Relaxed structures from a DFT study of Ti on Co's site at the prismatic ⟨a⟩ edge dislocation in Co (P63/mmc)

They can include metastable forms and reference structures, such as a clean host or a free molecule. Learned potentials proposed many of the starting structures, and made any amorphous part.

The defect in the dipole's cell (Co647Ti, net moment 1068.4 μB), relaxed in RPBE with the first 414 atoms held:
648
Lattice="34.2018 0 0 1.196 26.1624 0 0 0 8.156" pbc="T T T"
Co 28.325 1.156 0.001
Co 30.947 1.248 0.001
Co 17.907 1.325 0.001
Co 15.282 1.448 0.001
Co 33.582 1.363 0.001
Co 2.027 1.491 0.001
Co 4.681 1.609 0.001
Co 12.645 1.569 0.001
Co 7.336 1.68 0.001
Co 10.004 1.654 0.001
Co 21.863 3.33 0.001
Co 24.433 3.286 0.001
Co 27.003 3.29 0.001
Co 29.584 3.343 0.001
Co 19.279 3.416 0.001
Co 32.184 3.433 0.001
Co 0.604 3.548 0.001
Co 16.681 3.523 0.001
Co 14.055 3.643 0.001
Co 3.256 3.677 0.001
Co 5.948 3.788 0.001
Co 8.689 3.794 0.001
Co 11.393 3.764 0.001
Co 20.625 5.539 0.001
Co 23.17 5.476 0.001
Co 25.712 5.454 0
Co 28.258 5.478 0
Co 30.814 5.542 0
Co 18.069 5.632 0.001
Co 33.387 5.639 0
Co 15.489 5.74 0.001
Co 1.791 5.756 0
Co 4.462 5.893 0
Co 12.86 5.859 0.001
Co 7.307 5.96 0.001
Co 10.089 5.976 0.001
Co 24.451 7.643 0
Co 26.961 7.641 0
Co 21.945 7.691 0.001
Co 29.471 7.686 0
Co 19.448 7.778 0.001
Co 31.973 7.774 0
Co 16.964 7.889 0.001
Co 34.456 7.896 0.001
Co 14.511 8.026 0.001
Co 2.693 8.055 0.001
Co 12.108 8.194 0.001
Co 5.075 8.252 0.001
Co 7.418 8.374 0.002
Co 9.756 8.363 0.001
Co 33.101 10.05 0.001
Co 1.332 10.203 0.001
Co 15.864 10.191 0.001
Co 13.442 10.341 0.001
Co 3.75 10.373 0.001
Co 6.172 10.517 0.001
Co 11.025 10.488 0.001
Co 8.597 10.565 0.001
Co 34.24 12.359 0.001
Co 2.466 12.515 0.001
Co 14.72 12.501 0.001
Co 4.905 12.645 0.001
Co 12.286 12.629 0.001
Co 7.365 12.718 0.001
Co 9.833 12.71 0.001
Co 1.202 14.665 0.001
Co 3.648 14.791 0.001
Co 13.531 14.785 0.001
Co 6.114 14.875 0.001
Co 8.594 14.902 0.001
Co 11.071 14.87 0.001
Co 2.369 16.935 0.001
Co 4.845 17.024 0.001
Co 12.322 17.026 0.001
Co 7.337 17.072 0.001
Co 9.833 17.072 0.001
Co 1.031 19.062 0.001
Co 3.535 19.158 0.001
Co 6.054 19.223 0.001
Co 8.577 19.248 0.001
Co 11.097 19.229 0.001
Co 13.61 19.169 0.001
Co 2.163 21.256 0.001
Co 4.732 21.344 0.001
Co 14.95 21.284 0.001
Co 7.291 21.399 0.001
Co 9.845 21.406 0.001
Co 12.396 21.365 0.001
Co 34.966 23.315 0.001
Co 3.377 23.429 0.001
Co 5.975 23.517 0.001
Co 11.141 23.542 0.001
Co 13.726 23.47 0.001
Co 8.561 23.56 0.001
Co 17.711 25.425 0.001
Co 33.546 25.354 0.001
Co 1.986 25.481 0.001
Co 15.089 25.548 0.001
Co 4.62 25.599 0.001
Co 12.473 25.646 0.001
Co 7.243 25.683 0.001
Co 9.857 25.705 0.001
Co 29.657 0.562 2.04
Co 16.566 0.744 2.04
Co 32.291 0.679 2.04
Co 0.731 0.806 2.04
Co 3.376 0.924 2.04
Co 13.939 0.867 2.04
Co 6.025 1.021 2.04
Co 8.662 1.047 2.04
Co 11.309 0.97 2.04
Co 23.138 2.623 2.04
Co 25.718 2.604 2.04
Co 28.304 2.644 2.04
Co 20.552 2.698 2.04
Co 30.901 2.732 2.04
Co 17.96 2.802 2.04
Co 33.513 2.845 2.04
Co 15.352 2.922 2.04
Co 1.942 2.969 2.04
Co 12.724 3.042 2.04
Co 4.597 3.087 2.04
Co 10.064 3.137 2.04
Co 7.308 3.195 2.04
Co 21.884 4.802 2.04
Co 24.435 4.759 2.039
Co 26.988 4.764 2.04
Co 29.547 4.817 2.04
Co 19.329 4.884 2.04
Co 32.116 4.905 2.04
Co 0.498 5.011 2.04
Co 16.766 4.986 2.04
Co 3.113 5.12 2.04
Co 14.178 5.092 2.04
Co 5.794 5.2 2.04
Co 8.76 5.176 2.04
Co 11.54 5.184 2.04
Co 23.183 6.936 2.039
Co 25.704 6.915 2.039
Co 28.227 6.94 2.039
Co 20.671 6.998 2.04
Co 30.746 7.003 2.039
Co 18.172 7.089 2.04
Co 33.251 7.098 2.04
Co 1.523 7.213 2.04
Co 15.695 7.195 2.04
Co 3.937 7.349 2.04
Co 13.263 7.314 2.04
Co 10.896 7.438 2.04
Co 6.281 7.463 2.041
Co 8.582 7.479 2.041
Co 31.914 9.225 2.04
Co 17.037 9.339 2.04
Co 34.367 9.346 2.04
Co 2.593 9.495 2.04
Co 14.605 9.47 2.04
Co 12.192 9.616 2.04
Co 5.001 9.655 2.04
Co 9.791 9.741 2.04
Co 7.399 9.761 2.041
Co 33.081 11.494 2.04
Co 1.31 11.644 2.04
Co 15.879 11.634 2.04
Co 3.734 11.798 2.04
Co 13.454 11.774 2.04
Co 6.161 11.919 2.04
Co 11.028 11.897 2.04
Co 8.596 11.958 2.04
Co 34.246 13.8 2.04
Co 14.705 13.942 2.04
Co 2.472 13.952 2.04
Co 4.911 14.076 2.04
Co 7.362 14.142 2.04
Co 9.819 14.136 2.04
Co 12.267 14.062 2.04
Co 1.183 16.109 2.04
Co 3.635 16.233 2.04
Co 13.528 16.227 2.04
Co 6.105 16.314 2.04
Co 8.584 16.34 2.04
Co 11.061 16.309 2.04
Co 2.308 18.386 2.04
Co 4.811 18.475 2.04
Co 7.321 18.523 2.04
Co 9.83 18.522 2.04
Co 12.336 18.475 2.04
Co 35.093 20.521 2.04
Co 3.465 20.619 2.04
Co 13.654 20.628 2.04
Co 6.022 20.685 2.04
Co 8.568 20.71 2.04
Co 11.11 20.689 2.04
Co 33.674 22.612 2.04
Co 2.094 22.727 2.04
Co 4.695 22.818 2.04
Co 12.416 22.836 2.04
Co 14.999 22.752 2.04
Co 7.276 22.873 2.04
Co 9.846 22.879 2.04
Co 32.25 24.669 2.04
Co 16.37 24.843 2.04
Co 34.897 24.797 2.04
Co 3.33 24.912 2.04
Co 5.953 25.005 2.04
Co 8.555 25.049 2.04
Co 11.148 25.03 2.04
Co 13.756 24.95 2.04
Co 28.325 1.156 4.079
Co 30.947 1.248 4.079
Co 17.907 1.325 4.079
Co 15.282 1.448 4.079
Co 33.582 1.363 4.079
Co 2.027 1.491 4.079
Co 4.681 1.609 4.079
Co 12.645 1.569 4.079
Co 7.336 1.68 4.079
Co 10.004 1.654 4.079
Co 21.863 3.33 4.079
Co 24.433 3.286 4.079
Co 27.003 3.29 4.079
Co 29.584 3.343 4.079
Co 19.279 3.416 4.079
Co 32.184 3.433 4.079
Co 0.604 3.548 4.078
Co 16.681 3.523 4.079
Co 14.055 3.643 4.079
Co 3.256 3.677 4.079
Co 5.948 3.788 4.079
Co 8.689 3.794 4.079
Co 11.393 3.764 4.079
Co 20.625 5.539 4.079
Co 23.17 5.476 4.079
Co 25.712 5.454 4.078
Co 28.258 5.478 4.078
Co 30.814 5.542 4.078
Co 18.069 5.632 4.079
Co 33.387 5.639 4.078
Co 15.489 5.74 4.079
Co 1.791 5.756 4.078
Co 4.462 5.893 4.078
Co 12.86 5.859 4.079
Co 7.307 5.96 4.079
Co 10.089 5.976 4.079
Co 24.451 7.643 4.078
Co 26.961 7.641 4.078
Co 21.945 7.691 4.079
Co 29.471 7.686 4.078
Co 19.448 7.778 4.079
Co 31.973 7.774 4.078
Co 16.964 7.889 4.079
Co 34.456 7.897 4.079
Co 14.511 8.026 4.079
Co 2.693 8.055 4.079
Co 12.108 8.194 4.079
Co 5.075 8.252 4.079
Co 7.418 8.374 4.08
Co 9.756 8.363 4.079
Co 33.101 10.05 4.079
Co 1.332 10.203 4.079
Co 15.864 10.191 4.079
Co 13.442 10.341 4.079
Co 3.75 10.373 4.079
Co 6.172 10.517 4.079
Co 11.025 10.488 4.079
Co 8.597 10.565 4.079
Co 34.24 12.359 4.079
Co 2.466 12.515 4.079
Co 14.72 12.501 4.079
Co 4.905 12.645 4.079
Co 12.286 12.629 4.079
Co 7.365 12.718 4.079
Co 9.833 12.71 4.079
Co 1.202 14.665 4.079
Co 3.648 14.791 4.079
Co 13.531 14.785 4.079
Co 6.114 14.875 4.079
Co 8.594 14.902 4.079
Co 11.071 14.87 4.079
Co 2.369 16.935 4.079
Co 4.845 17.024 4.079
Co 12.322 17.026 4.079
Co 7.337 17.072 4.079
Co 9.833 17.072 4.079
Co 1.031 19.062 4.079
Co 3.535 19.158 4.079
Co 6.054 19.223 4.079
Co 8.577 19.248 4.079
Co 11.097 19.229 4.079
Co 13.61 19.169 4.079
Co 2.163 21.256 4.079
Co 4.732 21.344 4.079
Co 14.95 21.284 4.079
Co 7.291 21.399 4.079
Co 9.845 21.406 4.079
Co 12.396 21.365 4.079
Co 34.966 23.315 4.079
Co 3.377 23.429 4.079
Co 5.975 23.517 4.079
Co 11.141 23.542 4.079
Co 13.726 23.47 4.079
Co 8.561 23.56 4.079
Co 17.711 25.425 4.079
Co 33.546 25.354 4.079
Co 1.986 25.481 4.079
Co 15.089 25.548 4.079
Co 4.62 25.599 4.079
Co 12.473 25.646 4.079
Co 7.243 25.683 4.079
Co 9.857 25.705 4.079
Co 29.657 0.562 6.118
Co 16.566 0.744 6.118
Co 32.291 0.679 6.118
Co 0.731 0.806 6.118
Co 3.376 0.924 6.118
Co 13.939 0.867 6.118
Co 6.025 1.021 6.118
Co 8.662 1.047 6.118
Co 11.309 0.97 6.118
Co 23.138 2.623 6.118
Co 25.718 2.604 6.118
Co 28.304 2.644 6.118
Co 20.552 2.698 6.118
Co 30.901 2.732 6.118
Co 17.96 2.802 6.118
Co 33.513 2.845 6.118
Co 15.352 2.922 6.118
Co 1.942 2.969 6.118
Co 12.724 3.042 6.118
Co 4.597 3.087 6.118
Co 10.064 3.137 6.118
Co 7.308 3.195 6.118
Co 21.884 4.802 6.118
Co 24.435 4.759 6.117
Co 26.988 4.764 6.118
Co 29.547 4.817 6.118
Co 19.329 4.884 6.118
Co 32.116 4.905 6.118
Co 0.498 5.011 6.118
Co 16.766 4.986 6.118
Co 3.113 5.12 6.118
Co 14.178 5.092 6.118
Co 5.794 5.2 6.118
Co 8.76 5.176 6.118
Co 11.54 5.184 6.118
Co 23.183 6.936 6.117
Co 25.704 6.915 6.117
Co 28.227 6.94 6.117
Co 20.671 6.998 6.118
Co 30.746 7.003 6.117
Co 18.172 7.089 6.118
Co 33.251 7.098 6.118
Co 1.523 7.213 6.118
Co 15.695 7.195 6.118
Co 3.937 7.349 6.118
Co 13.263 7.314 6.118
Co 10.896 7.438 6.118
Co 6.281 7.463 6.119
Co 8.582 7.479 6.119
Co 31.914 9.225 6.118
Co 17.037 9.339 6.118
Co 34.367 9.346 6.118
Co 2.593 9.495 6.118
Co 14.605 9.47 6.118
Co 12.192 9.616 6.118
Co 5.001 9.655 6.118
Co 9.791 9.741 6.118
Co 7.399 9.761 6.119
Co 33.081 11.494 6.118
Co 1.31 11.644 6.118
Co 15.879 11.634 6.118
Co 3.734 11.798 6.118
Co 13.454 11.774 6.118
Co 6.161 11.919 6.118
Co 11.028 11.897 6.118
Co 8.596 11.958 6.118
Co 34.246 13.8 6.118
Co 14.705 13.942 6.118
Co 2.472 13.952 6.118
Co 4.911 14.076 6.118
Co 7.362 14.142 6.118
Co 9.819 14.136 6.118
Co 12.267 14.062 6.118
Co 1.183 16.109 6.118
Co 3.635 16.233 6.118
Co 13.528 16.227 6.118
Co 6.105 16.314 6.118
Co 8.584 16.34 6.118
Co 11.061 16.309 6.118
Co 2.308 18.386 6.118
Co 4.811 18.475 6.118
Co 7.321 18.523 6.118
Co 9.83 18.522 6.118
Co 12.336 18.475 6.118
Co 35.093 20.521 6.118
Co 3.465 20.619 6.118
Co 13.654 20.628 6.118
Co 6.022 20.685 6.118
Co 8.568 20.71 6.118
Co 11.11 20.689 6.118
Co 33.674 22.612 6.118
Co 2.094 22.727 6.118
Co 4.695 22.818 6.118
Co 12.416 22.836 6.118
Co 14.999 22.752 6.118
Co 7.276 22.873 6.118
Co 9.846 22.879 6.118
Co 32.25 24.669 6.118
Co 16.37 24.843 6.118
Co 34.897 24.797 6.118
Co 3.33 24.912 6.118
Co 5.953 25.005 6.118
Co 8.555 25.049 6.118
Co 11.148 25.03 6.118
Co 13.756 24.95 6.118
Co 23.129 1.137 0.001
Co 25.724 1.115 0.001
Co 20.519 1.221 0.001
Co 25.698 9.82 0
Co 28.178 9.845 -0.001
Co 20.753 9.94 0
Co 23.22 9.854 0
Co 30.648 9.926 0
Co 18.301 10.059 0.001
Co 26.921 12.014 0
Co 22.014 12.102 0.001
Co 29.372 12.082 0
Co 19.58 12.232 0.001
Co 31.811 12.203 0
Co 17.148 12.365 0.001
Co 23.255 14.259 0.002
Co 20.835 14.405 -0.001
Co 30.549 14.356 0
Co 18.407 14.538 0.001
Co 32.973 14.513 0.001
Co 15.974 14.668 0.001
Co 26.872 16.408 0.019
Co 22.116 16.57 0.02
Co 31.691 16.66 0.001
Co 17.251 16.829 0.001
Co 34.119 16.812 0.001
Co 14.795 16.94 0.001
Co 28.032 18.698 0.013
Co 21.024 18.86 0.009
Co 32.77 18.947 0
Co 18.586 18.974 0
Co 16.109 19.078 0.001
Co 22.713 21.004 0.001
Co 25.477 20.99 0.021
Co 28.462 20.968 0.006
Co 31.159 21.041 0.003
Co 17.508 21.183 0.001
Co 33.78 21.151 0.001
Co 24.195 23.041 0
Co 26.95 22.966 -0.001
Co 29.672 23.071 0.003
Co 18.917 23.25 0
Co 32.333 23.19 0.002
Co 16.316 23.368 0.001
Co 25.612 25.121 0.002
Co 28.249 25.139 0
Co 22.959 25.203 0.002
Co 30.898 25.235 0.002
Co 20.328 25.309 0
Co 21.801 0.529 2.04
Co 24.421 0.465 2.04
Co 27.035 0.479 2.04
Co 19.182 0.629 2.04
Co 21.958 9.14 2.039
Co 24.447 9.09 2.039
Co 26.944 9.089 2.039
Co 29.438 9.135 2.039
Co 19.487 9.228 2.04
Co 23.21 11.293 2.039
Co 25.688 11.258 2.038
Co 28.171 11.281 2.039
Co 20.75 11.381 2.039
Co 30.636 11.365 2.039
Co 18.31 11.504 2.04
Co 24.451 13.444 2.038
Co 26.92 13.434 2.038
Co 21.998 13.538 2.039
Co 29.381 13.507 2.038
Co 31.821 13.638 2.039
Co 19.568 13.674 2.04
Co 17.138 13.808 2.04
Co 25.704 15.573 2.038
Co 28.128 15.628 2.038
Co 23.258 15.663 2.038
Co 20.849 15.841 2.039
Co 30.548 15.771 2.039
Co 18.424 15.981 2.039
Co 32.958 15.952 2.04
Co 15.984 16.113 2.04
Co 26.952 17.79 2.037
Ti 24.616 17.883 2.037
Co 29.275 17.883 2.039
Co 22.19 18.007 2.039
Co 31.618 18.1 2.04
Co 19.773 18.15 2.039
Co 17.319 18.279 2.04
Co 34.04 18.262 2.04
Co 14.833 18.39 2.04
Co 26.873 20.189 2.042
Co 21.394 20.329 2.04
Co 24.061 20.305 2.038
Co 29.786 20.257 2.04
Co 18.778 20.431 2.039
Co 32.484 20.405 2.04
Co 16.206 20.535 2.04
Co 25.569 22.397 2.04
Co 28.306 22.367 2.041
Co 20.204 22.535 2.04
Co 22.838 22.457 2.04
Co 31.012 22.479 2.041
Co 17.591 22.647 2.04
Co 24.264 24.531 2.04
Co 26.939 24.488 2.04
Co 29.592 24.549 2.04
Co 21.612 24.622 2.04
Co 18.988 24.726 2.04
Co 23.129 1.137 4.079
Co 25.724 1.115 4.079
Co 20.518 1.221 4.08
Co 25.698 9.82 4.078
Co 28.178 9.845 4.078
Co 20.753 9.94 4.079
Co 23.22 9.854 4.078
Co 30.648 9.926 4.079
Co 18.301 10.059 4.079
Co 24.463 12.022 4.08
Co 26.921 12.014 4.077
Co 22.014 12.102 4.077
Co 29.372 12.082 4.078
Co 19.579 12.232 4.078
Co 31.811 12.203 4.079
Co 17.148 12.365 4.079
Co 25.69 14.194 4.078
Co 28.12 14.24 4.079
Co 23.255 14.259 4.075
Co 20.835 14.405 4.079
Co 30.549 14.356 4.079
Co 18.407 14.538 4.078
Co 32.973 14.513 4.079
Co 15.974 14.668 4.079
Co 24.495 16.392 4.114
Co 26.872 16.408 4.056
Co 29.281 16.497 4.082
Co 22.116 16.571 4.058
Co 19.688 16.703 4.081
Co 31.691 16.66 4.078
Co 17.251 16.829 4.078
Co 34.119 16.812 4.079
Co 14.796 16.94 4.079
Co 28.033 18.697 4.063
Co 23.393 18.766 4.143
Co 30.368 18.808 4.086
Co 21.024 18.86 4.069
Co 32.77 18.947 4.08
Co 18.586 18.974 4.079
Co 16.109 19.078 4.079
Co 22.713 21.005 4.079
Co 25.473 20.99 4.059
Co 28.464 20.968 4.076
Co 31.159 21.041 4.078
Co 20.089 21.079 4.081
Co 17.508 21.183 4.079
Co 33.78 21.151 4.079
Co 24.195 23.043 4.08
Co 26.95 22.965 4.081
Co 21.532 23.142 4.082
Co 29.672 23.071 4.078
Co 18.917 23.25 4.08
Co 32.333 23.19 4.079
Co 16.316 23.368 4.079
Co 25.612 25.12 4.078
Co 28.248 25.138 4.08
Co 22.959 25.204 4.079
Co 30.898 25.235 4.079
Co 20.328 25.309 4.081
Co 25.738 18.706 4.21
Co 21.803 0.523 6.118
Co 24.42 0.461 6.118
Co 27.034 0.478 6.118
Co 19.186 0.624 6.118
Co 21.958 9.14 6.117
Co 24.447 9.091 6.117
Co 26.944 9.089 6.117
Co 29.438 9.136 6.117
Co 19.487 9.227 6.118
Co 23.21 11.294 6.117
Co 25.688 11.258 6.116
Co 28.169 11.283 6.117
Co 20.749 11.38 6.117
Co 30.635 11.367 6.117
Co 18.31 11.503 6.118
Co 26.92 13.435 6.116
Co 21.995 13.533 6.117
Co 24.45 13.452 6.116
Co 29.379 13.51 6.117
Co 31.82 13.641 6.117
Co 19.564 13.67 6.117
Co 17.136 13.808 6.118
Co 25.701 15.593 6.116
Co 28.117 15.634 6.116
Co 23.246 15.668 6.116
Co 20.843 15.832 6.117
Co 30.539 15.779 6.117
Co 18.421 15.98 6.117
Co 32.955 15.953 6.118
Co 15.983 16.113 6.118
Co 24.524 17.776 6.115
Co 26.909 17.766 6.115
Co 29.233 17.903 6.117
Co 22.16 17.962 6.117
Co 19.769 18.148 6.117
Co 31.607 18.097 6.118
Co 17.317 18.279 6.117
Co 34.035 18.261 6.118
Co 14.833 18.39 6.118
Co 24.197 20.194 6.118
Co 26.966 20.212 6.117
Co 21.416 20.302 6.117
Co 29.803 20.269 6.119
Co 18.785 20.429 6.118
Co 32.483 20.404 6.118
Co 16.207 20.535 6.118
Co 22.871 22.409 6.118
Co 25.575 22.369 6.118
Co 28.32 22.377 6.119
Co 20.216 22.524 6.118
Co 31.017 22.483 6.118
Co 17.593 22.645 6.118
Co 24.268 24.517 6.118
Co 26.935 24.484 6.118
Co 21.625 24.606 6.118
Co 29.595 24.552 6.118
Co 18.992 24.721 6.118
Co 25.737 18.706 8.02
Co 24.495 16.392 8.117
Co 23.392 18.766 8.089
Co 24.463 12.022 8.154
Co 25.69 14.194 8.154
Co 28.12 14.24 8.153
Co 29.281 16.497 8.151
Co 19.688 16.703 8.154
Co 30.367 18.807 8.15
Co 20.089 21.08 8.154
Co 21.532 23.142 8.154
